{"formula": "orthorhombic Ta2Nb4AuBi", "sg": "Cmcm", "xc": "r²SCAN", "G-modulus [GPa]": 33, "E-modulus [GPa]": 90}
{"formula": "rhombohedral Fe8Ga", "sg": "R-3", "xc": "r²SCAN", "G-modulus [GPa]": 77, "E-modulus [GPa]": 199}
{"formula": "RhTi3V4S14", "sg": "P3", "xc": "r²SCAN", "G-modulus [GPa]": 36, "E-modulus [GPa]": 89}
{"formula": "orthorhombic MoZn", "sg": "Amm2", "xc": "r²SCAN+rVV10", "G-modulus [GPa]": 72, "E-modulus [GPa]": 189}
{"formula": "Zr7SnO16", "sg": "P-1", "xc": "r²SCAN", "G-modulus [GPa]": 83, "E-modulus [GPa]": 217}
{"formula": "hexagonal TiMo2In2C2", "sg": "P6_3/mmc", "xc": "r²SCAN", "G-modulus [GPa]": 84, "E-modulus [GPa]": 216}
{"formula": "rhombohedral Sc3InS6", "sg": "R3", "xc": "r²SCAN", "G-modulus [GPa]": 35, "E-modulus [GPa]": 92}
{"formula": "cubic VMn", "sg": "Pm-3m", "case": "ISPIN = 1", "xc": "r²SCAN", "G-modulus [GPa]": 138, "E-modulus [GPa]": 353}
{"formula": "orthorhombic InAsO4", "sg": "Pnma", "xc": "r²SCAN+rVV10", "G-modulus [GPa]": 45, "E-modulus [GPa]": 115}
{"formula": "monoclinic CsNaBa2Hg2Se2S2F2", "sg": "C2/m", "xc": "r²SCAN+rVV10", "G-modulus [GPa]": 20, "E-modulus [GPa]": 52}
{"formula": "monoclinic Ti2BN", "sg": "P2_1/m", "xc": "r²SCAN", "G-modulus [GPa]": 157, "E-modulus [GPa]": 383}
{"formula": "LuSnF7", "sg": "P21/c", "xc": "r²SCAN", "G-modulus [GPa]": 40, "E-modulus [GPa]": 97}
{"formula": "triclinic MnSc3AlHf2Nb5O24", "sg": "P-1", "xc": "r²SCAN", "G-modulus [GPa]": 61, "E-modulus [GPa]": 163}
{"formula": "monoclinic MgHf18N12S15", "sg": "Cm", "xc": "r²SCAN", "G-modulus [GPa]": 62, "E-modulus [GPa]": 158}
{"formula": "rhombohedral TcSi15N31F", "sg": "R3", "xc": "r²SCAN", "G-modulus [GPa]": 309, "E-modulus [GPa]": 708}
{"formula": "tetragonal CuRhVO6", "sg": "P-42_1m", "xc": "r²SCAN", "G-modulus [GPa]": 76, "E-modulus [GPa]": 204}
{"formula": "tetragonal LaZnSnO", "sg": "P4/nmm", "xc": "GGA-PBEsol", "G-modulus [GPa]": 31, "E-modulus [GPa]": 81}
{"formula": "cubic K2BiNbO6", "sg": "Fm-3m", "xc": "r²SCAN", "G-modulus [GPa]": 105, "E-modulus [GPa]": 257}
{"formula": "tetragonal CuAl2PN4", "sg": "I-4", "xc": "r²SCAN", "G-modulus [GPa]": 126, "E-modulus [GPa]": 318}
{"formula": "triclinic K2CoCr4O14·2H2O", "sg": "P-1", "xc": "r²SCAN+U", "G-modulus [GPa]": 12, "E-modulus [GPa]": 30}
{"formula": "tetragonal LiBaGaAl2N4", "sg": "P4_2/m", "xc": "r²SCAN+rVV10", "G-modulus [GPa]": 91, "E-modulus [GPa]": 224}
{"formula": "tetragonal Cu2CdHfS4", "sg": "P-42m", "xc": "r²SCAN", "G-modulus [GPa]": 17, "E-modulus [GPa]": 46}
{"formula": "hexagonal CsTi12Mo3C12O6", "sg": "P-62m", "xc": "r²SCAN", "G-modulus [GPa]": 59, "E-modulus [GPa]": 153}
{"formula": "CaBi2O4", "sg": "C2/m", "xc": "r²SCAN+rVV10", "G-modulus [GPa]": 21, "E-modulus [GPa]": 53}